Relaxed structures from a DFT study of these cases:
- a 2-atom Co cluster on bare hexagonal La2O3(0001)
- a single Co adatom on bare hexagonal La2O3(0001)
- a 3-atom Co cluster on bare hexagonal La2O3(0001)
- a 4-atom Co cluster on bare hexagonal La2O3(0001)
- a 5-atom Co cluster on bare hexagonal La2O3(0001)
- a 6-atom Co cluster on bare hexagonal La2O3(0001)

They can include metastable forms and reference structures, such as a clean host or a free molecule. Learned potentials proposed many of the starting structures, and made any amorphous part.

A slab (Co3La36O54, net moment 5 μB), relaxed in PBEsol with the first 45 atoms held:
93
Lattice="11.7859 0 0 -5.893 10.2069 0 0 0 28.8" pbc="T T F"
O 1.963 1.133 2
O 5.892 1.133 2
O 9.821 1.133 2
O -0.001 4.536 2
O 3.928 4.536 2
O 7.856 4.536 2
O -1.965 7.938 2
O 1.963 7.938 2
O 5.892 7.938 2
La -0.001 2.267 2.603
La 3.928 2.267 2.603
La 7.856 2.267 2.603
La -1.965 5.67 2.603
La 1.963 5.67 2.603
La 5.892 5.67 2.603
La -3.93 9.072 2.603
La -0.001 9.072 2.603
La 3.928 9.072 2.603
O 3.928 -0.001 4.106
O 7.856 -0.001 4.106
O 11.785 -0.001 4.106
O 1.963 3.401 4.106
O 5.892 3.401 4.106
O 9.821 3.401 4.106
O -0.001 6.804 4.106
O 3.928 6.804 4.106
O 7.856 6.804 4.106
La 1.963 1.133 5.585
La 5.892 1.133 5.585
La 9.821 1.133 5.585
La -0.001 4.536 5.585
La 3.928 4.536 5.585
La 7.856 4.536 5.585
La -1.965 7.938 5.585
La 1.963 7.938 5.585
La 5.892 7.938 5.585
O -0.001 2.267 6.241
O 3.928 2.267 6.241
O 7.856 2.267 6.241
O -1.965 5.67 6.241
O 1.963 5.67 6.241
O 5.892 5.67 6.241
O -3.93 9.072 6.241
O -0.001 9.072 6.241
O 3.928 9.072 6.241
O 1.963 1.133 7.991
O 5.9 1.129 7.985
O 9.813 1.129 7.984
O -0.001 4.537 7.994
O 3.927 4.537 7.994
O 7.856 4.527 8.017
O -1.955 7.941 8.013
O 1.963 7.946 7.979
O 5.882 7.941 8.013
La -0.009 2.263 8.64
La 3.936 2.262 8.64
La 7.856 2.258 8.644
La 1.963 5.683 8.637
La 0.008 9.076 8.643
La 3.919 9.076 8.643
La -1.966 5.67 8.66
La 5.892 5.67 8.66
La -3.93 9.071 8.658
O -3.929 6.815 10.03
O -0.02 0.056 10.113
O 3.946 0.056 10.113
O -1.923 3.353 10.11
O 5.849 3.353 10.11
O 0.075 6.8 10.113
O 3.851 6.799 10.114
O 1.964 10.193 10.092
O 1.964 3.389 10.193
La 1.963 1.113 11.605
La 5.92 1.115 11.577
La 9.792 1.115 11.576
La -0.017 4.549 11.597
La 3.943 4.549 11.596
La 7.857 4.521 11.567
La -1.956 7.95 11.572
La 1.963 7.979 11.572
La 5.882 7.95 11.571
O 7.856 2.274 12.137
O -1.988 5.686 12.073
O 5.915 5.686 12.072
O -3.93 9.05 12.101
O -0.007 9.068 12.149
O 3.933 9.068 12.149
O -0.132 2.171 12.421
O 4.059 2.171 12.422
O 1.963 5.807 12.403
Co 0.877 2.934 13.754
Co 3.044 2.934 13.75
Co 1.962 4.823 13.983

A slab (Co3La36O54, net moment 5 μB), relaxed in rev-vdW-DF2 with the first 45 atoms held:
93
Lattice="11.7859 0 0 -5.893 10.2069 0 0 0 28.8" pbc="T T F"
O 1.963 1.133 2
O 5.892 1.133 2
O 9.821 1.133 2
O -0.001 4.536 2
O 3.928 4.536 2
O 7.856 4.536 2
O -1.965 7.938 2
O 1.963 7.938 2
O 5.892 7.938 2
La -0.001 2.267 2.603
La 3.928 2.267 2.603
La 7.856 2.267 2.603
La -1.965 5.67 2.603
La 1.963 5.67 2.603
La 5.892 5.67 2.603
La -3.93 9.072 2.603
La -0.001 9.072 2.603
La 3.928 9.072 2.603
O 3.928 -0.001 4.106
O 7.856 -0.001 4.106
O 11.785 -0.001 4.106
O 1.963 3.401 4.106
O 5.892 3.401 4.106
O 9.821 3.401 4.106
O -0.001 6.804 4.106
O 3.928 6.804 4.106
O 7.856 6.804 4.106
La 1.963 1.133 5.585
La 5.892 1.133 5.585
La 9.821 1.133 5.585
La -0.001 4.536 5.585
La 3.928 4.536 5.585
La 7.856 4.536 5.585
La -1.965 7.938 5.585
La 1.963 7.938 5.585
La 5.892 7.938 5.585
O -0.001 2.267 6.241
O 3.928 2.267 6.241
O 7.856 2.267 6.241
O -1.965 5.67 6.241
O 1.963 5.67 6.241
O 5.892 5.67 6.241
O -3.93 9.072 6.241
O -0.001 9.072 6.241
O 3.928 9.072 6.241
O 1.963 1.136 8.033
O 5.898 1.129 8.02
O 9.815 1.13 8.02
O 0 4.535 8.033
O 3.927 4.535 8.033
O 7.856 4.531 8.044
O -1.958 7.94 8.043
O 1.963 7.945 8.016
O 5.885 7.939 8.043
La -0.011 2.262 8.688
La 3.938 2.262 8.688
La 7.856 2.263 8.688
La -1.968 5.67 8.706
La 1.963 5.682 8.686
La 5.894 5.67 8.706
La -3.93 9.069 8.703
La 0.004 9.074 8.687
La 3.923 9.074 8.687
O -3.929 6.813 10.12
O -0.022 0.042 10.191
O 3.949 0.043 10.192
O 5.865 3.356 10.187
O 9.846 3.355 10.187
O 0.063 6.806 10.194
O 3.864 6.804 10.194
O 1.963 10.199 10.18
O 1.963 3.4 10.283
La 1.963 1.114 11.719
La 5.925 1.114 11.692
La 9.787 1.113 11.691
La -0.01 4.549 11.716
La 7.857 4.52 11.696
La 3.938 4.551 11.714
La -1.954 7.949 11.698
La 5.881 7.949 11.698
La 1.963 7.98 11.685
O -1.982 5.682 12.228
O 5.91 5.683 12.228
O 7.856 2.271 12.3
O -3.929 9.056 12.255
O -0.004 9.069 12.303
O 3.93 9.069 12.303
O -0.123 2.173 12.533
O 4.049 2.175 12.534
O 1.964 5.802 12.524
Co 0.861 2.92 13.928
Co 3.054 2.922 13.922
Co 1.961 4.834 14.152

A slab (Co3La36O54, net moment 5 μB), relaxed in PBEsol with the first 45 atoms held:
93
Lattice="11.7859 0 0 -5.893 10.2069 0 0 0 28.8" pbc="T T F"
O 1.963 1.133 2
O 5.892 1.133 2
O 9.821 1.133 2
O -0.001 4.536 2
O 3.928 4.536 2
O 7.856 4.536 2
O -1.965 7.938 2
O 1.963 7.938 2
O 5.892 7.938 2
La -0.001 2.267 2.603
La 3.928 2.267 2.603
La 7.856 2.267 2.603
La -1.965 5.67 2.603
La 1.963 5.67 2.603
La 5.892 5.67 2.603
La -3.93 9.072 2.603
La -0.001 9.072 2.603
La 3.928 9.072 2.603
O 3.928 -0.001 4.106
O 7.856 -0.001 4.106
O 11.785 -0.001 4.106
O 1.963 3.401 4.106
O 5.892 3.401 4.106
O 9.821 3.401 4.106
O -0.001 6.804 4.106
O 3.928 6.804 4.106
O 7.856 6.804 4.106
La 1.963 1.133 5.585
La 5.892 1.133 5.585
La 9.821 1.133 5.585
La -0.001 4.536 5.585
La 3.928 4.536 5.585
La 7.856 4.536 5.585
La -1.965 7.938 5.585
La 1.963 7.938 5.585
La 5.892 7.938 5.585
O -0.001 2.267 6.241
O 3.928 2.267 6.241
O 7.856 2.267 6.241
O -1.965 5.67 6.241
O 1.963 5.67 6.241
O 5.892 5.67 6.241
O -3.93 9.072 6.241
O -0.001 9.072 6.241
O 3.928 9.072 6.241
O -1.906 7.973 7.946
O 5.893 1.099 7.969
O 9.834 1.141 8.018
O 1.926 1.151 7.993
O -0.004 4.495 7.993
O 7.822 4.537 8.049
O 1.935 7.956 7.969
O 3.965 4.557 8.05
O 5.875 7.908 8.051
La 3.926 2.237 8.642
La 7.834 2.24 8.648
La 0.002 2.269 8.65
La 1.937 5.684 8.644
La 3.894 9.067 8.649
La -1.955 5.708 8.655
La 5.917 5.682 8.681
La -3.892 9.061 8.654
La 0.004 9.075 8.659
O -3.596 6.997 10.02
O 7.906 0.028 10.097
O 3.816 0.083 10.114
O 0.013 6.665 10.114
O 5.799 3.109 10.171
O 2.048 3.449 10.176
O 9.726 3.454 10.161
O 3.623 6.869 10.173
O 5.89 10.098 10.16
O 6.022 5.746 11.343
La 4.002 4.576 11.396
La 1.941 1.093 11.631
La 9.792 1.118 11.582
La 7.942 4.446 11.59
La -0.05 4.537 11.633
La -2.022 7.905 11.644
La 5.858 8.058 11.588
La 5.915 1.134 11.654
La 1.976 7.959 11.655
O -0.023 9.061 12.041
O -0.026 2.253 12.076
O 7.887 2.232 12.244
O 3.911 9.118 12.243
O -1.999 5.636 12.273
O -3.975 9.061 12.272
O 3.901 2.006 12.539
O 1.713 5.783 12.548
Co 4.003 3.264 13.816
Co 2.86 5.233 13.809
Co 4.855 5.065 14.546

A slab (Co3La36O54, net moment 5 μB), relaxed in rev-vdW-DF2 with the first 45 atoms held:
93
Lattice="11.7859 0 0 -5.893 10.2069 0 0 0 28.8" pbc="T T F"
O 1.963 1.133 2
O 5.892 1.133 2
O 9.821 1.133 2
O -0.001 4.536 2
O 3.928 4.536 2
O 7.856 4.536 2
O -1.965 7.938 2
O 1.963 7.938 2
O 5.892 7.938 2
La -0.001 2.267 2.603
La 3.928 2.267 2.603
La 7.856 2.267 2.603
La -1.965 5.67 2.603
La 1.963 5.67 2.603
La 5.892 5.67 2.603
La -3.93 9.072 2.603
La -0.001 9.072 2.603
La 3.928 9.072 2.603
O 3.928 -0.001 4.106
O 7.856 -0.001 4.106
O 11.785 -0.001 4.106
O 1.963 3.401 4.106
O 5.892 3.401 4.106
O 9.821 3.401 4.106
O -0.001 6.804 4.106
O 3.928 6.804 4.106
O 7.856 6.804 4.106
La 1.963 1.133 5.585
La 5.892 1.133 5.585
La 9.821 1.133 5.585
La -0.001 4.536 5.585
La 3.928 4.536 5.585
La 7.856 4.536 5.585
La -1.965 7.938 5.585
La 1.963 7.938 5.585
La 5.892 7.938 5.585
O -0.001 2.267 6.241
O 3.928 2.267 6.241
O 7.856 2.267 6.241
O -1.965 5.67 6.241
O 1.963 5.67 6.241
O 5.892 5.67 6.241
O -3.93 9.072 6.241
O -0.001 9.072 6.241
O 3.928 9.072 6.241
O 1.943 1.15 8.032
O 5.895 1.113 8.01
O 9.826 1.137 8.044
O 0.002 4.51 8.032
O -1.935 7.956 7.998
O 1.949 7.951 8.01
O 7.829 4.54 8.062
O 3.955 4.551 8.059
O 5.881 7.912 8.063
La -0.003 2.267 8.691
La 3.934 2.251 8.689
La 7.842 2.256 8.687
La -1.96 5.693 8.697
La 1.953 5.683 8.69
La 5.903 5.677 8.721
La -3.907 9.066 8.698
La -0.004 9.07 8.693
La 3.91 9.065 8.689
O -3.748 6.909 10.114
O 3.878 0.042 10.172
O 7.875 0.009 10.187
O 5.847 3.223 10.21
O 9.772 3.436 10.204
O 0.013 6.741 10.172
O 3.753 6.853 10.21
O 5.899 10.146 10.207
O 2.022 3.436 10.251
La 3.971 4.56 11.613
La 1.933 1.114 11.727
La 5.93 1.123 11.713
La 9.801 1.122 11.692
La -0.03 4.519 11.724
La 7.921 4.485 11.692
La -1.992 7.922 11.724
La 1.972 7.976 11.716
La 5.881 8.018 11.694
O 5.965 5.71 11.887
O -0.035 2.248 12.236
O -0.013 9.066 12.242
O 7.878 2.252 12.345
O 3.926 9.099 12.344
O -1.972 5.654 12.351
O -3.946 9.074 12.355
O 3.941 2.096 12.534
O 1.82 5.768 12.534
Co 2.604 5.089 14.038
Co 3.751 3.096 14.051
Co 4.196 4.684 15.422

A slab (Co4La36O54, net moment 6 μB), relaxed in r2SCAN+rVV10 with the first 45 atoms held:
94
Lattice="11.7859 0 0 -5.893 10.2069 0 0 0 28.8" pbc="T T F"
O 1.963 1.133 2
O 5.892 1.133 2
O 9.821 1.133 2
O -0.001 4.536 2
O 3.928 4.536 2
O 7.856 4.536 2
O -1.965 7.938 2
O 1.963 7.938 2
O 5.892 7.938 2
La -0.001 2.267 2.603
La 3.928 2.267 2.603
La 7.856 2.267 2.603
La -1.965 5.67 2.603
La 1.963 5.67 2.603
La 5.892 5.67 2.603
La -3.93 9.072 2.603
La -0.001 9.072 2.603
La 3.928 9.072 2.603
O 3.928 -0.001 4.106
O 7.856 -0.001 4.106
O 11.785 -0.001 4.106
O 1.963 3.401 4.106
O 5.892 3.401 4.106
O 9.821 3.401 4.106
O -0.001 6.804 4.106
O 3.928 6.804 4.106
O 7.856 6.804 4.106
La 1.963 1.133 5.585
La 5.892 1.133 5.585
La 9.821 1.133 5.585
La -0.001 4.536 5.585
La 3.928 4.536 5.585
La 7.856 4.536 5.585
La -1.965 7.938 5.585
La 1.963 7.938 5.585
La 5.892 7.938 5.585
O -0.001 2.267 6.241
O 3.928 2.267 6.241
O 7.856 2.267 6.241
O -1.965 5.67 6.241
O 1.963 5.67 6.241
O 5.892 5.67 6.241
O -3.93 9.072 6.241
O -0.001 9.072 6.241
O 3.928 9.072 6.241
O 5.916 1.122 8.017
O 9.818 1.151 8.013
O 0.021 4.534 8.039
O 7.816 4.514 8.022
O 3.93 4.563 8.017
O 1.953 7.933 7.999
O 5.905 7.926 8.013
O -1.954 7.959 8.038
O 1.935 1.119 8.083
La -0.043 2.288 8.667
La 3.958 2.284 8.673
La 7.864 2.264 8.708
La -1.991 5.654 8.684
La 1.981 5.689 8.69
La 5.894 5.677 8.709
La -3.932 9.024 8.666
La 0.027 9.077 8.691
La 3.922 9.068 8.678
O 9.772 3.459 10.078
O 7.886 6.741 10.078
O 3.998 0.087 10.229
O 5.746 3.314 10.201
O 2.076 3.422 10.229
O 0.007 6.806 10.172
O 3.897 6.931 10.192
O 2.06 10.115 10.191
O 5.8 10.146 10.213
La 1.916 1.107 11.421
La -1.858 7.908 11.649
La 9.787 1.112 11.704
La 0.03 4.644 11.651
La 7.884 4.551 11.684
La 5.859 7.921 11.703
La 2.012 7.966 11.736
La 5.844 1.133 11.768
La 3.905 4.498 11.764
O 7.829 2.277 12.199
O -0.136 2.445 12.228
O 5.891 5.64 12.2
O -3.84 8.857 12.244
O -1.95 5.676 12.275
O 1.99 5.705 12.284
O 0.044 9.074 12.282
O 3.956 2.285 12.667
O 3.869 9.034 12.688
Co 0.49 1.56 13.782
Co -4.288 9.861 13.781
Co 5.145 9.788 13.855
Co 2.792 1.616 13.979

A slab (Co4La36O54, net moment 8 μB), relaxed in r2SCAN+rVV10 with the first 45 atoms held:
94
Lattice="11.7859 0 0 -5.893 10.2069 0 0 0 28.8" pbc="T T F"
O 1.963 1.133 2
O 5.892 1.133 2
O 9.821 1.133 2
O -0.001 4.536 2
O 3.928 4.536 2
O 7.856 4.536 2
O -1.965 7.938 2
O 1.963 7.938 2
O 5.892 7.938 2
La -0.001 2.267 2.603
La 3.928 2.267 2.603
La 7.856 2.267 2.603
La -1.965 5.67 2.603
La 1.963 5.67 2.603
La 5.892 5.67 2.603
La -3.93 9.072 2.603
La -0.001 9.072 2.603
La 3.928 9.072 2.603
O 3.928 -0.001 4.106
O 7.856 -0.001 4.106
O 11.785 -0.001 4.106
O 1.963 3.401 4.106
O 5.892 3.401 4.106
O 9.821 3.401 4.106
O -0.001 6.804 4.106
O 3.928 6.804 4.106
O 7.856 6.804 4.106
La 1.963 1.133 5.585
La 5.892 1.133 5.585
La 9.821 1.133 5.585
La -0.001 4.536 5.585
La 3.928 4.536 5.585
La 7.856 4.536 5.585
La -1.965 7.938 5.585
La 1.963 7.938 5.585
La 5.892 7.938 5.585
O -0.001 2.267 6.241
O 3.928 2.267 6.241
O 7.856 2.267 6.241
O -1.965 5.67 6.241
O 1.963 5.67 6.241
O 5.892 5.67 6.241
O -3.93 9.072 6.241
O -0.001 9.072 6.241
O 3.928 9.072 6.241
O 1.959 1.126 8.008
O 5.892 1.139 8.02
O 9.829 1.128 8.014
O 3.923 4.538 8.033
O 7.851 4.533 8.02
O -1.979 7.946 8.005
O 5.896 7.945 8.008
O 0.005 4.53 8.053
O 1.971 7.935 8.051
La 0.007 2.256 8.673
La 3.918 2.262 8.681
La 7.863 2.263 8.666
La -1.97 5.687 8.684
La 1.966 5.669 8.714
La 5.893 5.682 8.682
La -3.927 9.07 8.678
La -0.016 9.067 8.684
La 3.941 9.07 8.674
O 7.838 6.79 10.147
O -0.078 6.851 10.089
O 3.932 0.024 10.151
O 11.782 0 10.157
O 7.864 0.055 10.191
O 1.998 3.318 10.171
O 9.773 3.361 10.192
O 4.018 6.817 10.17
O 5.932 3.377 10.253
La -0.03 4.509 11.65
La 1.924 1.112 11.661
La 5.909 1.113 11.665
La 9.849 1.118 11.663
La 7.883 4.528 11.664
La 3.895 4.554 11.733
La -1.965 7.938 11.675
La 1.971 7.977 11.652
La 5.889 7.983 11.661
O 1.906 5.702 12.007
O -1.957 5.665 12.224
O -3.924 9.068 12.233
O 0.005 9.067 12.229
O -0.008 2.266 12.263
O 3.925 9.079 12.263
O 5.984 5.81 12.449
O 3.85 2.119 12.453
O 7.975 2.198 12.525
Co 4.672 2.824 13.99
Co 6.991 2.768 14.047
Co 5.785 4.747 13.988
Co 3.742 4.647 14.975

A slab (Co4La36O54, net moment 8 μB), relaxed in r2SCAN+rVV10 with the first 45 atoms held:
94
Lattice="11.7859 0 0 -5.893 10.2069 0 0 0 28.8" pbc="T T F"
O 1.963 1.133 2
O 5.892 1.133 2
O 9.821 1.133 2
O -0.001 4.536 2
O 3.928 4.536 2
O 7.856 4.536 2
O -1.965 7.938 2
O 1.963 7.938 2
O 5.892 7.938 2
La -0.001 2.267 2.603
La 3.928 2.267 2.603
La 7.856 2.267 2.603
La -1.965 5.67 2.603
La 1.963 5.67 2.603
La 5.892 5.67 2.603
La -3.93 9.072 2.603
La -0.001 9.072 2.603
La 3.928 9.072 2.603
O 3.928 -0.001 4.106
O 7.856 -0.001 4.106
O 11.785 -0.001 4.106
O 1.963 3.401 4.106
O 5.892 3.401 4.106
O 9.821 3.401 4.106
O -0.001 6.804 4.106
O 3.928 6.804 4.106
O 7.856 6.804 4.106
La 1.963 1.133 5.585
La 5.892 1.133 5.585
La 9.821 1.133 5.585
La -0.001 4.536 5.585
La 3.928 4.536 5.585
La 7.856 4.536 5.585
La -1.965 7.938 5.585
La 1.963 7.938 5.585
La 5.892 7.938 5.585
O -0.001 2.267 6.241
O 3.928 2.267 6.241
O 7.856 2.267 6.241
O -1.965 5.67 6.241
O 1.963 5.67 6.241
O 5.892 5.67 6.241
O -3.93 9.072 6.241
O -0.001 9.072 6.241
O 3.928 9.072 6.241
O 1.936 1.119 8.03
O 5.911 1.129 8.026
O 9.824 1.153 8.016
O 0.008 4.531 8.02
O 7.847 4.53 8.012
O 3.934 4.554 8.025
O -1.964 7.948 8.021
O 5.911 7.931 8.016
O 1.938 7.924 8.068
La -0.001 2.272 8.709
La 3.913 2.257 8.684
La 7.871 2.275 8.683
La 1.967 5.63 8.669
La -1.972 5.664 8.683
La 5.906 5.678 8.683
La -3.924 9.069 8.708
La -0.033 9.093 8.669
La 3.951 9.084 8.671
O 3.922 0.061 10.111
O 2.017 3.37 10.113
O 7.934 0.003 10.204
O 5.876 3.391 10.175
O -1.995 3.471 10.171
O -3.885 6.746 10.17
O -0.077 6.757 10.246
O 3.969 6.866 10.203
O 5.788 10.145 10.166
La 1.931 7.921 11.47
La 1.99 1.149 11.679
La 9.802 1.125 11.721
La 5.903 1.212 11.668
La -0.032 4.538 11.732
La 3.999 4.506 11.667
La 7.856 4.535 11.677
La -1.984 7.911 11.728
La 5.878 7.926 11.718
O 0.002 2.249 12.197
O -3.943 9.083 12.2
O 3.934 2.27 12.303
O 7.869 2.284 12.268
O 2.044 5.537 12.296
O 5.913 5.671 12.265
O -0.078 9.206 12.288
O -2.079 5.606 12.547
O 3.972 9.094 12.547
Co 1.526 6.407 13.907
Co 0.416 8.337 13.908
Co -0.899 6.285 13.951
Co 2.9 8.489 13.995

A slab (Co4La36O54, net moment 6 μB), relaxed in r2SCAN+rVV10 with the first 45 atoms held:
94
Lattice="11.7859 0 0 -5.893 10.2069 0 0 0 28.8" pbc="T T F"
O 1.963 1.133 2
O 5.892 1.133 2
O 9.821 1.133 2
O -0.001 4.536 2
O 3.928 4.536 2
O 7.856 4.536 2
O -1.965 7.938 2
O 1.963 7.938 2
O 5.892 7.938 2
La -0.001 2.267 2.603
La 3.928 2.267 2.603
La 7.856 2.267 2.603
La -1.965 5.67 2.603
La 1.963 5.67 2.603
La 5.892 5.67 2.603
La -3.93 9.072 2.603
La -0.001 9.072 2.603
La 3.928 9.072 2.603
O 3.928 -0.001 4.106
O 7.856 -0.001 4.106
O 11.785 -0.001 4.106
O 1.963 3.401 4.106
O 5.892 3.401 4.106
O 9.821 3.401 4.106
O -0.001 6.804 4.106
O 3.928 6.804 4.106
O 7.856 6.804 4.106
La 1.963 1.133 5.585
La 5.892 1.133 5.585
La 9.821 1.133 5.585
La -0.001 4.536 5.585
La 3.928 4.536 5.585
La 7.856 4.536 5.585
La -1.965 7.938 5.585
La 1.963 7.938 5.585
La 5.892 7.938 5.585
O -0.001 2.267 6.241
O 3.928 2.267 6.241
O 7.856 2.267 6.241
O -1.965 5.67 6.241
O 1.963 5.67 6.241
O 5.892 5.67 6.241
O -3.93 9.072 6.241
O -0.001 9.072 6.241
O 3.928 9.072 6.241
O 1.959 1.131 8.012
O 5.891 1.137 8.025
O 9.828 1.128 8.015
O -0.001 4.529 8.037
O 3.93 4.533 8.024
O 7.854 4.535 8.019
O -1.971 7.941 8.037
O 1.967 7.94 8.036
O 5.891 7.947 8.016
La 0.002 2.264 8.677
La 3.92 2.262 8.675
La 7.867 2.263 8.676
La -1.968 5.667 8.697
La 1.964 5.668 8.695
La 5.894 5.68 8.676
La -3.93 9.075 8.677
La -0.001 9.072 8.696
La 3.928 9.072 8.675
O -0.006 6.8 10.113
O 0.004 0.001 10.157
O 3.909 0.05 10.169
O 7.869 0.044 10.163
O 1.998 3.362 10.17
O 9.785 3.363 10.164
O 3.973 6.79 10.164
O 7.808 6.793 10.165
O 5.91 3.412 10.259
La 9.868 1.111 11.644
La 5.896 7.99 11.644
La 1.934 1.116 11.66
La 5.898 1.108 11.681
La -0.007 4.525 11.668
La 7.853 4.534 11.706
La 3.908 4.554 11.681
La -1.979 7.937 11.668
La 1.972 7.943 11.665
O 0.004 2.273 12.248
O -1.963 5.669 12.21
O 1.942 5.68 12.194
O -0.003 9.047 12.192
O 3.926 9.07 12.241
O -3.921 9.072 12.25
O 3.799 2.192 12.501
O 8.003 2.19 12.467
O 5.901 5.834 12.467
Co 7.036 2.626 13.976
Co 4.79 2.764 13.953
Co 5.793 4.778 13.975
Co 5.988 3.456 15.804

A slab (Co4La36O54, net moment 6 μB), relaxed in r2SCAN+rVV10 with the first 45 atoms held:
94
Lattice="11.7859 0 0 -5.893 10.2069 0 0 0 28.8" pbc="T T F"
O 1.963 1.133 2
O 5.892 1.133 2
O 9.821 1.133 2
O -0.001 4.536 2
O 3.928 4.536 2
O 7.856 4.536 2
O -1.965 7.938 2
O 1.963 7.938 2
O 5.892 7.938 2
La -0.001 2.267 2.603
La 3.928 2.267 2.603
La 7.856 2.267 2.603
La -1.965 5.67 2.603
La 1.963 5.67 2.603
La 5.892 5.67 2.603
La -3.93 9.072 2.603
La -0.001 9.072 2.603
La 3.928 9.072 2.603
O 3.928 -0.001 4.106
O 7.856 -0.001 4.106
O 11.785 -0.001 4.106
O 1.963 3.401 4.106
O 5.892 3.401 4.106
O 9.821 3.401 4.106
O -0.001 6.804 4.106
O 3.928 6.804 4.106
O 7.856 6.804 4.106
La 1.963 1.133 5.585
La 5.892 1.133 5.585
La 9.821 1.133 5.585
La -0.001 4.536 5.585
La 3.928 4.536 5.585
La 7.856 4.536 5.585
La -1.965 7.938 5.585
La 1.963 7.938 5.585
La 5.892 7.938 5.585
O -0.001 2.267 6.241
O 3.928 2.267 6.241
O 7.856 2.267 6.241
O -1.965 5.67 6.241
O 1.963 5.67 6.241
O 5.892 5.67 6.241
O -3.93 9.072 6.241
O -0.001 9.072 6.241
O 3.928 9.072 6.241
O 1.956 1.138 8.04
O 5.899 1.137 8.04
O 9.821 1.141 8.011
O -0.008 4.532 8.011
O 3.928 4.535 8.026
O 7.863 4.532 8.011
O -1.965 7.929 8.04
O 1.963 7.938 8.027
O 5.892 7.938 8.027
La -0.008 2.271 8.679
La 3.928 2.263 8.696
La 7.863 2.271 8.679
La -1.965 5.662 8.679
La 1.952 5.664 8.674
La 5.902 5.664 8.675
La -3.926 9.074 8.696
La -0.005 9.074 8.696
La 3.927 9.084 8.674
O -1.965 10.206 10.091
O 9.821 3.402 10.158
O 1.935 3.457 10.174
O 5.92 3.457 10.174
O 0.033 6.752 10.174
O 7.822 6.752 10.174
O 2.025 10.203 10.174
O 5.83 10.203 10.174
O 3.927 6.804 10.255
La 1.949 1.141 11.663
La 5.907 1.141 11.663
La 9.821 1.171 11.664
La -0.034 4.516 11.664
La 3.928 4.514 11.67
La 7.89 4.516 11.664
La -1.965 7.921 11.663
La 1.946 7.948 11.67
La 5.911 7.948 11.67
O 3.928 2.244 12.178
O -3.91 9.083 12.178
O -0.02 9.083 12.178
O 0.003 2.265 12.257
O 7.853 2.265 12.257
O -1.965 5.673 12.257
O 1.842 5.599 12.492
O 6.014 5.6 12.492
O 3.928 9.212 12.492
Co 2.812 6.159 13.957
Co 5.044 6.159 13.957
Co 3.928 8.094 13.957
Co 3.928 6.806 15.866

A slab (Co4La36O54, net moment 6 μB), relaxed in PBEsol with the first 45 atoms held:
94
Lattice="11.7859 0 0 -5.893 10.2069 0 0 0 28.8" pbc="T T F"
O 1.963 1.133 2
O 5.892 1.133 2
O 9.821 1.133 2
O -0.001 4.536 2
O 3.928 4.536 2
O 7.856 4.536 2
O -1.965 7.938 2
O 1.963 7.938 2
O 5.892 7.938 2
La -0.001 2.267 2.603
La 3.928 2.267 2.603
La 7.856 2.267 2.603
La -1.965 5.67 2.603
La 1.963 5.67 2.603
La 5.892 5.67 2.603
La -3.93 9.072 2.603
La -0.001 9.072 2.603
La 3.928 9.072 2.603
O 3.928 -0.001 4.106
O 7.856 -0.001 4.106
O 11.785 -0.001 4.106
O 1.963 3.401 4.106
O 5.892 3.401 4.106
O 9.821 3.401 4.106
O -0.001 6.804 4.106
O 3.928 6.804 4.106
O 7.856 6.804 4.106
La 1.963 1.133 5.585
La 5.892 1.133 5.585
La 9.821 1.133 5.585
La -0.001 4.536 5.585
La 3.928 4.536 5.585
La 7.856 4.536 5.585
La -1.965 7.938 5.585
La 1.963 7.938 5.585
La 5.892 7.938 5.585
O -0.001 2.267 6.241
O 3.928 2.267 6.241
O 7.856 2.267 6.241
O -1.965 5.67 6.241
O 1.963 5.67 6.241
O 5.892 5.67 6.241
O -3.93 9.072 6.241
O -0.001 9.072 6.241
O 3.928 9.072 6.241
O 1.917 1.107 7.998
O 5.92 1.134 8.011
O 9.819 1.168 7.996
O 0.02 4.519 7.98
O 7.842 4.527 7.964
O 3.943 4.559 8.009
O 1.934 7.921 8.047
O 5.921 7.919 7.996
O -1.969 7.965 7.981
La 1.959 5.618 8.624
La -1.968 5.668 8.647
La -0.048 9.094 8.625
La 3.958 9.089 8.643
La 0.003 2.278 8.673
La 3.898 2.251 8.657
La 7.869 2.296 8.655
La 5.923 5.666 8.655
La -3.919 9.071 8.673
O 3.875 0.055 10.001
O 1.985 3.329 10
O 5.9 3.407 10.111
O -1.988 3.602 10.144
O -3.768 6.684 10.145
O -0.099 6.746 10.149
O 7.966 0.01 10.196
O 3.993 6.893 10.196
O 5.691 10.089 10.151
La 1.885 7.893 11.322
La 2.005 1.156 11.604
La 5.945 1.253 11.579
La -0.042 4.504 11.618
La 4.058 4.522 11.58
La -2.014 7.918 11.619
La 9.792 1.058 11.705
La 7.941 4.585 11.677
La 5.813 7.951 11.705
O -0.001 2.225 12.074
O -3.966 9.093 12.077
O 3.953 2.282 12.164
O 7.895 2.319 12.183
O 2.052 5.407 12.199
O 5.956 5.677 12.184
O -0.184 9.28 12.198
O -1.981 5.66 12.639
O 3.999 9.114 12.635
Co -0.644 6.432 13.686
Co 1.597 6.434 13.68
Co 0.478 8.373 13.679
Co 2.71 8.37 13.746
